{"compound": "Cs3AgMoWO8", "space_group": "P3m1", "method": "r2SCAN meta-GGA", "remark": "doubtful", "hole eff. mass (directional harmonic avg.) [mₑ]": 5.826}
{"compound": "SnAuAg4", "space_group": "C2", "method": "rev-vdW-DF2", "ΔHf [eV/atom]": -0.05}
{"compound": "Ga2S2Te", "space_group": "Cc", "system": "+3% [100] uniaxial strain, lateral dimensions fixed", "method": "PET-MAD-S 1.6 (machine-learned potential)", "energy relative to the unstrained structure [meV/atom]": 4.227, "σ_uniaxial (tensile > 0) [GPa]": 1.612}
{"compound": "Lu2O3", "space_group": "Pnma", "system": "constrained to the Y2O3 lattice", "method": "r2SCAN meta-GGA", "mean nearest-neighbour distance [Å]": 2.244, "average distance from the Lu site to its first coordination shell [Å]": 2.393}